Computed values

Crystal & Symmetry & System & Method & Remark & E_f [eV per atom] \\
\hline
Zr6GeSi & No. 187 & - & GGA-PBEsol & - & -0.43 \\
LaYO3 & Imma & - & TPSS & doubtful: it includes the strain energy of another functional's geometry & -3.51 \\
B4N2PAs & P3m1 & - & r²SCAN & - & -0.10 \\
Sr3In3Ge2NbO14 & No. 150 & - & MACE-MPA-0 (machine-learned potential) & - & -2.34 \\
CsIBr & No. 8 & ordering with Cm symmetry, 25% of pairs unlike & DFT-LDA & doubtful: it includes the strain energy of another functional's geometry & -1.48 \\
In2Ga3P4Sb & R3m & - & GGA-PBEsol & - & -0.21 \\
Ti2SiWC4 & P3m1 & - & OFR2 & doubtful: it includes the strain energy of another functional's geometry & -0.06 \\
AuZn5 & No. 216 & - & OFR2 & - & 0.01 \\
RhNi3 & No. 59 & - & MS-B86bl & doubtful: it includes the strain energy of another functional's geometry & 0.05 \\
Li5CuO2Te & No. 123 & - & MACE-MPA-0 (machine-learned potential) & - & -1.38 \\
SrCaZnP2 & No. 36 & - & GGA-PBEsol & - & -1.01 \\
CaInBr6 & No. 225 & - & r²SCAN & - & -1.26 \\
FeSnSi2 & No. 63 & - & r2SCAN-L & doubtful: it includes the strain energy of another functional's geometry & 0.19 \\
Ni2CuAl4 & C2/m & - & MS-B86bl & doubtful: it includes the strain energy of another functional's geometry & -0.29 \\
In2ZrSe3 & No. 11 & - & TPSS & doubtful: it includes the strain energy of another functional's geometry & -0.85 \\
Pd8Ge & I4/mmm & - & PET-MAD-S 1.6 (machine-learned potential) & - & -0.18 \\
Hg6S4SeTe & Cm & - & PET-OMat-S (machine-learned potential) & - & -0.13 \\
Cr5Co3 & No. 65 & - & GGA-PBEsol & - & 0.08 \\
Ta3W2Nb & No. 65 & - & GGA-PBEsol & - & -0.06 \\
ZrSeS4 & No. 10 & - & rev-vdW-DF2 & - & -0.75 \\
C28H18N6 & No. 2 & - & rVV10 & - & 0.00 \\
Ti3Fe & No. 194 & - & r²SCAN & doubtful: it includes the strain energy of another functional's geometry & 0.17 \\
NiSn4 & P3121 & - & r2SCAN+rVV10 & - & -0.01 \\
Sc3PtAu2 & No. 123 & - & OFR2 & doubtful: it includes the strain energy of another functional's geometry & -0.97 \\